Calculated properties

formula	symmetry	system	theory	remark	result	measured
zircon-type ScAsO4	I41/amd	-	MACE-MPA-0 (machine-learned potential)	-	elastic constant C44 68.36 GPa; Poisson's ratio (Hill average) 0.301; longitudinal speed of sound in a polycrystal 7.334 km/s; transverse speed of sound in a polycrystal 3.912 km/s; elastic Debye temperature 566.5 K	-
Ge5N8Sn	I-4	-	PBEsol	-	bulk modulus 167 GPa	-
Ga2NAs	Cm	Si substituting for As (site 4 of 4), 25% Si	r2SCAN+rVV10	-	density of states within about 0.4 eV of the Fermi level 0.110 states/eV per atom	-
GePdPtSi	Pmn2_1	neutral Pt on the Ge site, 32 atoms per supercell	PBEsol	-	density of states within about 0.4 eV of the Fermi level 0.260 states/eV per atom	-
NbWMo2S8 (niobium tungsten molybdenum sulfide)	P1	substitutional P impurity at the S site (site 6 of 8), 1/16 substitution	PBE+D3(BJ)	-	lattice constant a 3.191 Å; lattice constant b 5.532 Å; lattice constant c 12.33 Å; mean distance from the doped site to its 3 nearest neighbours 2.433 Å; change in volume per atom -0.403 %	-
Fe-Ni compound Fe3Ni2	C2/m	(100) face, 5.7 Å thin film	PBEsol	-	mean distance to the nearest neighbour 2.330 Å; distance between the film's outermost nuclei 4.321 Å; shortest distance between two atoms 2.277 Å	-
BiCa12O3P2Sb3	Fmm2	-	revPBE+D3(BJ)	-	volume 23.8 Å³ per atom	-
AlN	Fm-3m	(110) surface, 7.2 Å film	PBEsol	-	ionization potential 4.54 eV	AlN (P63mc): ionisation energy 9.5 eV (air-exposed epitaxial film, unchanged after sputter and anneal, synchrotron ARUPS)
SnGeSb4Te8	P2/m	sheet, 2 layers	HSE06@PBE	-	computed band gap 0.62 eV	-
TaPbS2 (tantalum lead sulfide)	P6_3/mmc	-	LDA	doubtful	density of states within about 0.4 eV of the Fermi level 0.322 states/eV per atom	-
AlAs (aluminum arsenide)	-	(11-20) film, ≈9 Å thick, As → P substitution at the outermost As sites	PBEsol	-	mean distance to the nearest neighbour 2.480 Å; height between the outermost atoms 8.741 Å; distance from a replaced site to the nearest atom of the rest of the film 2.482 Å	-
BrClTi	P4/nmm	neutral Ti on the Br site, 24 atoms per supercell	LDA	-	mean outward shift of the defect site's first shell of neighbours 0.058 Å; largest shift of a host atom 0.493 Å	-